Computed values

According to r2SCAN ΔSCF on r2SCAN+rVV10 geometries, a C atom (in C5HF6O2; bonded to O and 2 C; one of 2 alike) of reacted hexafluoroacetylacetone (enol) (split into C5HF6O2 (on Zn) and H (on O)) on clean (10-10) surface of wurtzite ZnO (coverage = 0.75/nm2) (remark: not checked against measurements; other products may be lower; less sure, as electrons probably drifted into a level that the hole pulls down) has a core-level C 1s binding-energy shift (relative to C bonded to O and 2 C in gaseous Hhfac, a mean over 2 such atoms) of -1.94 eV and a final-state (screening) part of the C 1s shift (relative to C bonded to O and 2 C in gaseous Hhfac, a mean over 2 such atoms) of -1.57 eV. According to CCSD(T)//ωB97X-D3(BJ), the vapor-phase conversion of RhH(CO)3 into RhH2(SH)(CO)3 via H2S oxidative addition (remark: the same calculation in ωB97M-V missed its lab check on transition metals' reaction enthalpies; the path may end in a higher isomer of the product) has a ΔH_rxn at 298 K of -10.9 kJ mol⁻¹. At the DFT-r2SCAN level, Re migration by the interstitial mechanism in Ti2CN (I41/amd) (an ordered alloy) shows a QTAIM (Bader) net atomic charge of Re at the saddle point of 0.63 e, a transition-state rhenium magnetic moment of 0 μB, a defect relaxation volume in the saddle-point configuration of 27.7 Å3, a shortest Re-N interatomic distance at the saddle point of 1.82 Å, a shortest Re-C interatomic distance at the saddle point of 2.04 Å and a shortest Re-Ti interatomic distance at the saddle point of 2.19 Å. According to PBEsol ΔSCF on r2SCAN geometries, Ag_Hf in ZrHfO4 (Pc) (polar orthorhombic phase, Hf and Zr in alternate (001) planes, charge -1, atom: O with 2 Zr at 2.06 to 2.17 Å, 1 Hf at 2.09 Å and 1 Ag at 2.58 Å, 2.6 Å from the defect) (remark: such values missed their lab check) has an O 1s XPS chemical shift vs. the equivalent site in the defect-free crystal of -0.78 eV and an O 1s core-level binding energy shift relative to the average over O sites in the perfect crystal of -0.55 eV. According to LAK on r2SCAN geometries, a Zn atom (bonded to 4 O; 3.46 Å from the defect) at interstitial H (charge -1; as a hydroxyl; nearest metals Ga at 2.4 Å, Zn at 2.7 Å, Ga at 2.7 Å, Ga at 3.0 Å and Zn at 3.1 Å) in amorphous Ga-Zn oxide (Ga:Zn = 2:1) (remark: such values missed their lab check; a learned potential made the glass; metals trap two of the electrons) has a ⁶⁷Zn quadrupolar coupling constant C_Q of 24.3 MHz. According to transition-state theory on r2SCAN+rVV10, an individual Zr adatom at the Al(111) B-step with triangular microfacets (remark: this method missed its lab check on barriers; the adatom is metastable, as it's lower once it enters or rearranges the surface; the prefactor is assumed, and may be tenfold off; only a scale, as the barrier is under 3 kT) has a step-edge exchange rate per path for adatom descent at 25 °C of 1.2e+12 s⁻¹, a step-edge exchange rate per path for adatom descent at 100 °C of 1.3e+12 s⁻¹, a step-edge exchange rate per path for adatom descent at 250 °C of 1.5e+12 s⁻¹ and a step-edge exchange rate per path for adatom descent at 400 °C of 1.6e+12 s⁻¹. According to LDA on PBEsol geometries, randomly distributed substitutional Ag on Ta sites in Ta (Im-3m) (12.0 for every 100 atomic sites of the perfect crystal) has a N(EF) of 0.98 states/(eV atom). At the RPBE on r2SCAN geometries level, Au interstitial migration in TiSi (Pnma) (axes b < c < a) (remark: not checked against measurements) shows a diffusion barrier along [010] of 1.99 eV, a barrier to long-range 3D migration of 2.37 eV, a transition-state solution energy of Au, highest saddle, vs. elemental bulk Au of 6.05 eV, an energy of the true interstitial relative to the lowest-energy configuration, in which it occupies a host site of 0.50 eV and an Em for the direct interstitial mechanism, solute never residing on a host site of 1.50 eV. At the optB86b-vdW on r2SCAN geometries level, K on Al's site in CuAl2 (I4/mcm) (rich limits set by the pure elements or spontaneous vacancies, ignoring other compounds) (remark: not checked against measurements) shows a K impurity formation energy in the Cu-rich limit, referenced to bulk K of 2.06 eV and a K impurity formation energy in the Al-rich limit, referenced to bulk K of 2.30 eV. At the rev-vdW-DF2 level, CHCCHCHCHCCH(ads) → CHCCHCHCHCC(ads) + H(ads) on the Rh(100) surface shows a r(C···H) of the scissile bond in the transition structure of 1.58 Å, a ν_imag of the transition state (magnitude, slab frozen) of 800 cm-1, a net Bader charge of the adsorbate at the transition state of -0.79 e and a ZPE difference between transition state and initial state of -0.14 eV. According to DFT-r2SCAN, a Si vacancy defect near the (001) Si/HfO2 interface (0.3 Å into the Si from interface 2, the lower (001) face of Si against HfO2, at a site bonded to 2 O + 2 Si) (remark: one site in one model; includes a wider rearrangement of the stack; not converged with the cell's size; the same calculation in HSE06 missed its lab check) has a spacing of the (q/q−1) and (q+1/q) charge transition levels, U_eff = ε(q/q−1) − ε(q+1/q), at q = -1 of 0.94 eV and a spacing of the (q/q−1) and (q+1/q) charge transition levels, U_eff = ε(q/q−1) − ε(q+1/q), at q = -2 of -1.05 eV. According to r2SCAN+rVV10, the band of the bend of CH bonded to two C and Ru (mixed with the wag of CH2 bonded to two C; the 2nd highest in wavenumber of 8 such; one mode per cell) at the reacting site after the step Ru(chd)(CO)3 → Ru(chd)(CO)2* + CO (chd = 1,3-cyclohexadiene) on α-cristobalite SiO2(101) with 4.9 single silanols per nm² (1.6 nm² cell) (remark: such values missed their lab check in r2SCAN+rVV10; the product may have lower forms) has a harmonic frequency of 1350 cm-1 and a harmonic frequency with H replaced by D of 1167 cm-1. At the rev-vdW-DF2//r2SCAN+rVV10 level, the etch step SF6(g) → F and SF5, at the surface (SF6 breaking its S-F bond) on bare zinc-blende ZnS(110) (surface area of 1.22 nm² per cell) (remark: not checked against measurements; other bonds change too) shows a reaction energy referenced to the separated reactants of 0.88 eV. According to optB88-vdW//rev-vdW-DF2, the reaction Al(N(CH3)2)2(iPr-amd)* → Al(N(CH3)2)2* + iPr-amd* on Al-terminated NiAl(100) (iPr-amd: N,N'-diisopropylacetamidinate) (remark: the same calculation in rev-vdW-DF2 missed its lab check) has an intrinsic activation energy of the surface step, from the adsorbed reactant of 0.70 eV and a transition-state energy relative to the gas-phase reactant of -2.45 eV. According to harmonic transition-state theory on RPBE//rev-vdW-DF2, the decomposition of chemisorbed or physisorbed SiCl3N(CH3)2 to surface-bound SiCl2N(CH3)2 and Cl on Si/Ti-terminated Ti5Si3(0001) (remark: the program warned about an electronic state; the saddle is mainly another motion than the bond's breaking) has a 300 °C reverse rate constant per site at unit coverages, log10(k/s⁻¹) of -17.5 and a log10 of the fraction of gas-phase collisions with the surface that lead to reaction at 300 °C of -10.1. At the RPBE//rev-vdW-DF2 level, CH2CH(CH2)O(ads) → CH2CHCH2(ads) + O(ads) on the Ir(100) surface shows an intrinsic activation energy of the surface step, from the adsorbed reactant of 0.59 eV.